Simulation summary

Formula	Space group	System	Functional	Result	experimental value
WPBr	P-6m2	-	rev-vdW-DF2	average volume per atom 18.4 Å^3/atom	-
Sb2O3	Pccn	+4.5% biaxial strain in the (001) plane	PBEsol	maximum first-shell bond length around antimony 2.064 angstrom; out-of-plane strain ε⊥ for the (001) orientation -0.350 %	-
VYSi3	P63/mmc	-	PBE	formation enthalpy -0.54 eV atom⁻¹	-
In2Ni3Sb2	Cm	+1.5% biaxial strain in the (010) plane	PBE	density of states within about 0.2 eV of the Fermi energy 0.454 states/eV per atom; total energy per atom referenced to zero strain 3.295 meV per atom; average in-plane normal stress (+ tensile, − compressive) 1.891 GPa	-
Ga2NbTi	Pmmm	-2.25% biaxial strain in the (001) plane	LDA	average volume per atom 14.8 Å^3/atom	-
PbFCl-type SrFBr	-	+1.8% shear strain between [001] and [110]	PBEsol	average electron effective mass 0.50 m_0	-
SnMgH3	Cmcm	-	LDA	density of states within about 0.2 eV of the Fermi energy 0.181 states/eV per atom	-
calcium zirconate	Cm	-	r2SCAN	formation enthalpy -3.53 eV atom⁻¹	CaZrO3 (Pnma): formation enthalpy -1766.9 kJ/mol (298 K)
Hf2ZrNbO8	Pmm2	-	SevenNet-0 (machine-learned potential)	formation enthalpy -3.17 eV atom⁻¹	-
WSSe	-	atomically thin sheet, +3% uniaxial strain in its plane, at right angles to a shortest lattice vector	LDA	directional harmonic mean hole mass ⟨1/mh*⟩⁻¹ 0.418 m_0	-
CaIrO3	Cmcm	+0.5% biaxial strain in the (001) plane	PBE	maximum first-shell bond length around calcium 2.534 angstrom; out-of-plane strain ε⊥ for the (001) orientation -0.282 %	-
cubic barium zirconate	-	+2.4% uniaxial strain along [001], other dimensions held	MACE-MPA-0 (machine-learned potential)	total energy per atom referenced to zero strain 7.247 meV per atom; uniaxial tensile stress (negative in compression) 6.007 GPa	-